At the level of a mean-field microkinetic model on r²SCAN+rVV10//rev-vdW-DF2 (worse than guessing on published processes), thermal (plasma-free) ALD of Rh on Rh(100), Rh(CH<sub>2</sub>CHCH<sub>2</sub>)(CO)<sub>2</sub> + H<sub>2</sub>O chemistry (doses: 10 Pa for 2 s then 100 Pa for 10 s, with 5 s purges) (remark: this model missed its lab check; the model has no sink for the precursor's carbon, so any that stays limits growth; saturation is unsure, as dense layers rebuild the surface; self-limited growth) shows a net Rh atom uptake per ALD cycle at 300 °C of 3.5 atoms/nm² and a net Rh atom uptake per ALD cycle at 400 °C of 4.4 atoms/nm².